crystal	space group	system	theory	remark	substitution energy E_sub [eV]
Sc3AsTe3	P2_1/m	As-site Se (SeAs), 1 of 4 replaced	r²SCAN	-	-0.7
TaC	I4/mmm	N substituting for C, under -1.6% of biaxial strain in the (001) plane, 1 in 16	GGA-PBEsol	doubtful	-1.2
Zr4GaGe7	C2	Pb substituting for Ga, 1 in 4	GGA-PBEsol	-	1.2
Y3ZrO	R-3m	Ti substituting for Zr, 1 in 7	r2SCAN+D3(BJ)-ATM	doubtful: it includes the strain energy of another functional's geometry	-0.4